First-principles data

When a Ga atom (neighbours O at 1.86, 1.90, 1.95 and 1.99 Å; H at 1.72 Å; nearest metal Ga at 3.00 Å; 1.72 Å from the defect) at an O vacancy holding two H (charge +2; as one H on metal and a hydroxyl; the missing O was bonded to 2 In and 2 Ga; nearest metals Ga at 1.8 Å, In at 2.0 Å, Ga at 2.4 Å, In at 2.6 Å and In at 3.7 Å) in a-InGaZnO4 model prepared by cooling at 270 K/ps is calculated with HSE06 on r²SCAN geometries (remark: such values missed their lab check; a learned potential made the glass), the C_Q(⁷¹Ga) is 16.1 MHz and the quadrupolar asymmetry parameter ηQ is 0.55.